Relaxed structures from a DFT study of Cd on Ga's site in GaAs (F-43m)

They can include metastable forms, forms that only their symmetry keeps from distorting, and reference structures, such as a clean host or a free molecule. Many lattices were held, and may come from another functional. Learned potentials proposed many of the starting structures, and made any amorphous part.

A supercell with the defect (108 As, 1 Cd and 107 Ga atoms, charge -1), relaxed in r2SCAN:
216
Lattice="0 0 -17.0037 17.0042 0 0 0 -17.0043 0" pbc="T T T"
Ga 2.85 -14.155 -16.974
Ga 5.682 -11.323 -17.002
Ga 11.322 -5.682 -17.002
Ga 14.154 -2.851 -16.974
As 7.083 -15.587 -15.587
As 12.763 -15.589 -15.588
As 9.919 -12.753 -15.586
As 15.589 -12.763 -15.589
As 4.276 -12.728 -15.586
As 1.417 -9.92 -15.587
As 7.091 -9.912 -15.584
As 12.753 -9.92 -15.586
As 4.251 -7.084 -15.586
As 9.912 -7.092 -15.584
As 15.587 -7.084 -15.587
As 7.084 -4.251 -15.586
As 12.727 -4.276 -15.585
As 1.415 -4.241 -15.589
As 4.241 -1.415 -15.589
As 9.92 -1.417 -15.587
As 1.489 -15.514 -15.515
As 15.513 -1.49 -15.515
Ga 2.848 -16.975 -14.156
Ga 0.031 -14.155 -14.155
Ga 5.67 -14.167 -14.167
Ga 11.344 -14.177 -14.177
Ga 2.837 -11.334 -14.167
Ga 8.504 -11.338 -14.169
Ga 14.177 -11.344 -14.177
Ga 0 -8.502 -14.17
Ga 5.667 -8.5 -14.169
Ga 11.337 -8.505 -14.168
Ga 2.827 -5.66 -14.177
Ga 8.5 -5.667 -14.169
Ga 14.167 -5.67 -14.166
Ga 5.66 -2.827 -14.177
Ga 11.334 -2.837 -14.166
Ga 16.975 -2.848 -14.155
Ga 8.502 0 -14.17
Ga 14.155 -0.03 -14.154
As 9.919 -15.586 -12.753
As 15.588 -15.588 -12.763
As 7.088 -12.751 -12.751
As 12.755 -12.755 -12.755
As 4.253 -9.916 -12.751
As 9.92 -9.92 -12.752
As 15.586 -9.92 -12.753
As 1.417 -7.084 -12.753
As 7.084 -7.084 -12.752
As 12.751 -7.088 -12.751
As 9.916 -4.253 -12.751
As 4.248 -4.248 -12.755
As 1.415 -1.415 -12.763
As 7.084 -1.417 -12.753
As 4.275 -15.586 -12.729
As 1.419 -12.728 -12.729
As 15.586 -4.275 -12.729
As 12.728 -1.418 -12.728
Ga 5.681 -17.002 -11.323
Ga 2.837 -14.168 -11.334
Ga 8.504 -14.169 -11.336
Ga 14.177 -14.177 -11.343
Ga 0.002 -11.323 -11.322
Ga 5.669 -11.336 -11.335
Ga 11.339 -11.34 -11.339
Ga 2.835 -8.5 -11.337
Ga 8.502 -8.502 -11.336
Ga 14.17 -8.505 -11.337
Ga 5.665 -5.665 -11.339
Ga 11.336 -5.669 -11.335
Ga 17.002 -5.681 -11.323
Ga 2.827 -2.827 -11.343
Ga 8.5 -2.835 -11.337
Ga 14.167 -2.837 -11.334
Ga -0.001 0.001 -11.345
Ga 11.323 -0.002 -11.322
As 1.416 -15.587 -9.921
As 7.091 -15.584 -9.913
As 12.753 -15.586 -9.919
As 4.253 -12.751 -9.916
As 9.92 -12.752 -9.92
As 15.587 -12.753 -9.919
As 1.42 -9.913 -9.913
As 7.085 -9.919 -9.919
As 12.752 -9.92 -9.92
As 4.252 -7.084 -9.92
As 9.918 -7.086 -9.919
As 15.584 -7.092 -9.913
As 1.417 -4.251 -9.92
As 7.084 -4.252 -9.92
As 12.751 -4.253 -9.917
As 4.251 -1.417 -9.92
As 9.912 -1.42 -9.913
As 15.587 -1.416 -9.921
Ga 0 -14.171 -8.501
Ga 5.667 -14.169 -8.5
Ga 11.338 -14.169 -8.503
Ga 2.835 -11.337 -8.5
Ga 8.502 -11.337 -8.502
Ga 14.17 -11.338 -8.503
Ga 0 -8.503 -8.502
Ga 5.668 -8.502 -8.502
Ga 11.337 -8.503 -8.502
Ga 2.835 -5.667 -8.504
Ga 8.502 -5.668 -8.502
Ga 14.169 -5.668 -8.5
Ga 0 -2.833 -8.502
Ga 5.667 -2.835 -8.504
Ga 11.337 -2.835 -8.5
Ga 2.833 0 -8.502
Ga 8.502 0.001 -8.502
Ga 14.171 0 -8.501
As 4.251 -15.586 -7.085
As 9.913 -15.584 -7.091
As 15.588 -15.588 -7.083
As 1.418 -12.753 -7.085
As 7.084 -12.752 -7.084
As 12.752 -12.751 -7.087
As 4.252 -9.92 -7.084
As 9.919 -9.919 -7.086
As 15.584 -9.913 -7.091
As 1.42 -7.091 -7.092
As 7.085 -7.086 -7.086
As 12.752 -7.085 -7.084
As 4.253 -4.253 -7.088
As 9.92 -4.252 -7.085
As 15.586 -4.251 -7.085
As 1.417 -1.417 -7.084
As 7.092 -1.42 -7.092
As 12.753 -1.418 -7.085
Ga 2.828 -14.177 -5.661
Ga 8.501 -14.169 -5.667
Ga 14.168 -14.168 -5.668
Ga 5.666 -11.339 -5.665
Ga 11.336 -11.336 -5.668
Ga 17.003 -11.323 -5.681
Ga 2.835 -8.504 -5.667
Ga 8.502 -8.503 -5.668
Ga 14.169 -8.501 -5.667
Ga 0.002 -5.682 -5.681
Ga 5.669 -5.669 -5.669
Ga 11.339 -5.666 -5.665
Ga 2.837 -2.838 -5.67
Ga 8.504 -2.835 -5.667
Ga 14.177 -2.828 -5.661
Ga 0.001 -0.001 -5.658
Ga 5.682 -0.002 -5.681
Ga 11.323 0.002 -5.681
As 7.085 -15.586 -4.251
As 12.729 -15.586 -4.275
As 9.917 -12.751 -4.253
As 15.586 -12.729 -4.275
As 1.418 -9.919 -4.251
As 7.085 -9.92 -4.252
As 12.751 -9.917 -4.253
As 4.253 -7.088 -4.253
As 9.92 -7.085 -4.252
As 15.586 -7.085 -4.251
As 1.418 -4.276 -4.276
As 7.088 -4.253 -4.254
As 4.276 -1.419 -4.277
As 9.919 -1.418 -4.252
As 1.416 -15.589 -4.242
As 4.249 -12.755 -4.249
As 12.755 -4.25 -4.249
As 15.589 -1.417 -4.242
Ga 14.155 -16.977 -2.85
Ga 5.661 -14.177 -2.827
Ga 11.335 -14.168 -2.836
Ga 16.976 -14.156 -2.849
Ga 2.828 -11.343 -2.827
Ga 8.501 -11.337 -2.835
Ga 14.168 -11.335 -2.836
Ga 0.001 -8.502 -2.833
Ga 5.668 -8.504 -2.835
Ga 11.337 -8.501 -2.835
Ga 2.838 -5.67 -2.837
Ga 8.504 -5.668 -2.835
Ga 14.177 -5.662 -2.827
Ga 0.03 -2.851 -2.849
Ga 5.67 -2.838 -2.837
Ga 11.343 -2.828 -2.827
Ga 2.85 -0.031 -2.85
Ga 8.503 -0.001 -2.833
As 15.513 -15.514 -1.492
As 1.489 -1.489 -1.491
As 4.241 -15.589 -1.416
As 9.921 -15.588 -1.417
As 1.416 -12.763 -1.416
As 7.085 -12.753 -1.418
As 12.729 -12.729 -1.418
As 4.251 -9.919 -1.418
As 9.913 -9.913 -1.42
As 15.588 -9.92 -1.417
As 1.417 -7.084 -1.417
As 7.092 -7.092 -1.42
As 12.753 -7.085 -1.418
As 4.275 -4.275 -1.419
As 9.919 -4.252 -1.418
As 15.588 -4.242 -1.415
As 7.084 -1.417 -1.417
As 12.762 -1.416 -1.416
Cd 17.001 -17.002 -0.001
Ga 8.503 -14.171 0
Ga 14.155 -14.156 -0.029
Ga 0 -11.345 0
Ga 11.324 -11.324 -0.002
Ga 2.834 -8.502 0
Ga 8.502 -8.503 0
Ga 14.171 -8.503 0
Ga 0 -5.66 0
Ga 5.681 -5.681 -0.002
Ga 2.848 -2.849 -0.03
Ga 8.502 -2.834 0
Ga 5.659 0 0
Ga 11.346 -0.001 0
